Computed values

1. Pd5BiSe2, Sb_Bi defect in a sheet, 1 in 4: HSE06 vacuum work function 5.1 eV
2. SnPt3S4Se4 (Cm): rVV10 heat of formation -0.4 eV per atom
3. Sb2Se2Te (R3m), Ta substituting for Sb (next to 6 Se), 1 in 14: MACE-MPA-0 (machine-learned potential) (remark: doubtful: it includes the strain energy of another functional's geometry) substitutional energy -0.7 eV
4. InAl2(11-20) surface (P-3m1, no. 164), 7.5 Å film: r²SCAN (remark: doubtful) DOS within ~0.2 eV of E_F 0.404 states/eV per atom
5. Mg2AgPd3Al4 (P1, no. 1): r²SCAN crystallographic density D_x 5.918 g/cm³, average nearest-neighbour interatomic distance 2.617 Å, length of lattice vector a 5.262 Å, unit-cell parameter b 5.264 Å, cell length c 6.775 Å, average nearest-neighbor distance around Ag (CN = 11) 2.846 Å
6. AgS2 (Pa-3): vdW-DF-cx cell volume per atom 19 A^3/atom
7. Pt, (10-10) film, about 10 Å thick, with Ir for the outermost Pt: PBEsol (remark: doubtful) DOS within ~0.2 eV of E_F 1.375 states/eV per atom
8. t-ZrO2, Ru_Zr defect, 1 in 16: r²SCAN+D3(BJ)-ATM total spin magnetic moment of the cell 2 Bohr magnetons, largest atomic spin magnetic moment 1.262 Bohr magnetons
9. SrPdNiAl5(010) surface (Imm2, no. 44), 10.8 Å film: r²SCAN+rVV10 vacuum work function 4.0 eV
10. InAl2B2As5 (Cm), (010) surface, 3.8 Å film: HISS calculated bandgap 2.2 eV
11. Mg2HfZrN4 (P2/m), Ga substituting for Mg (site 1 of 2), 1 in 8: PET-OMat-S (machine-learned potential) substitutional energy 2.5 eV
12. ScZnIn (P6_3mc, no. 186): r²SCAN DOS within ~0.2 eV of E_F 0.213 states/eV per atom
13. 4H-GeC (P63mc), neutral Ge-on-C antisite (site 1 of 2), 32-atom cell: PBEsol calculated largest E_g near the Fermi energy 0.849 eV, calculated E_LUMO − E_HOMO 0.849 eV
14. YGaO3 (R-3c, no. 167): WC cell volume per atom 11 A^3/atom
15. CaWO4 (I4_1/a, no. 88), Sb_W defect, 25% Sb: PBEsol total spin magnetic moment of the cell 1 Bohr magnetons, largest atomic spin magnetic moment 0.127 Bohr magnetons
16. RhCo3 (Pm-3m): PBEsol length of lattice vector a 3.568 Å, crystallographic density D_x 10.23 g/cm³, average nearest-neighbour interatomic distance 2.523 Å, minimum atomic pair distance r_min 2.523 Å